{"formula": "rhombohedral InSc₂AlO₆", "sg": "No. 146", "case": "+0.5% biaxial strain parallel to (0001)", "xc": "LAK", "remark": "doubtful: it includes the strain energy of another functional's geometry", "E_strained − E_unstrained [meV per atom]": -4.973}
{"formula": "orthorhombic AgCu₃Ni₂Sn₂", "sg": "No. 25", "case": "uniaxially strained by +0.75% along [100]", "xc": "PET-OMat-S (machine-learned potential)", "E_strained − E_unstrained [meV per atom]": 0.199, "axial stress under uniaxial loading (tensile positive) [GPa]": 0.502}
{"formula": "monoclinic In₂GaAlO₆", "sg": "No. 8", "case": "uniaxially strained by -3% along [010]", "xc": "GGA-PBEsol", "E_strained − E_unstrained [meV per atom]": 8.201, "axial stress under uniaxial loading (tensile positive) [GPa]": -7.409, "mh* (harmonic average over directions) [m_e]": 2.622}
{"formula": "monoclinic Sc₄In₃YN₈", "sg": "No. 6", "case": "biaxially strained by +1.6% in the (001) plane, cell otherwise fixed", "xc": "PET-MAD-S 1.6 (machine-learned potential)", "E_strained − E_unstrained [meV per atom]": 8.809, "average in-plane normal stress (+ tensile, − compressive) [GPa]": 6.979}
{"formula": "trigonal GaBP₂", "sg": "No. 156", "case": "+2% biaxial strain parallel to (0001)", "xc": "GGA-PBEsol", "E_strained − E_unstrained [meV per atom]": 9.616, "average in-plane normal stress (+ tensile, − compressive) [GPa]": 4.767}
{"formula": "orthorhombic Ta₂VSi₆", "sg": "No. 21", "case": "+1.5% biaxial strain parallel to (001)", "xc": "SevenNet-l3i5 (machine-learned potential)", "E_strained − E_unstrained [meV per atom]": 5.093, "average in-plane normal stress (+ tensile, − compressive) [GPa]": 3.807}
{"formula": "willemite-II Si3N4", "sg": "I-43d", "case": "+3% uniaxial strain along [001], other dimensions held", "xc": "MACE-MPA-0 (machine-learned potential)", "E_strained − E_unstrained [meV per atom]": 10.31, "axial stress under uniaxial loading (tensile positive) [GPa]": 11.20}
{"formula": "orthorhombic HfZrTi₂N₄", "sg": "No. 47", "case": "+1.6% biaxial strain parallel to (010)", "xc": "r²SCAN", "remark": "doubtful", "E_strained − E_unstrained [meV per atom]": 9.948}
{"formula": "orthorhombic Ta₂Ru₃Co₃", "sg": "No. 47", "case": "sheared by +2.25% between the [010] and [100] axes", "xc": "PET-OMat-S (machine-learned potential)", "E_strained − E_unstrained [meV per atom]": 3.321, "shearing stress (τ) [GPa]": 3.508}
{"formula": "orthorhombic AuAg₈In₂Sb", "sg": "No. 38", "case": "biaxially strained by +1.6% in the (001) plane, cell otherwise fixed", "xc": "MACE-MPA-0 (machine-learned potential)", "E_strained − E_unstrained [meV per atom]": 4.485, "average in-plane normal stress (+ tensile, − compressive) [GPa]": 2.187}
{"formula": "Li4AgF5", "sg": "C2/m", "case": "+1.5% biaxial strain in the (001) plane, other dimensions held", "xc": "PET-MAD-S 1.6+D3(BJ) (machine-learned potential)", "E_strained − E_unstrained [meV per atom]": 1.972, "average in-plane normal stress (+ tensile, − compressive) [GPa]": 2.135}
{"formula": "trigonal ordered In₀.₇₅Ga₀.₂₅N", "sg": "No. 156", "case": "uniaxially strained by +0.8% along [0001]", "xc": "GGA-PBE", "E_strained − E_unstrained [meV per atom]": 0.575, "axial stress under uniaxial loading (tensile positive) [GPa]": 1.643}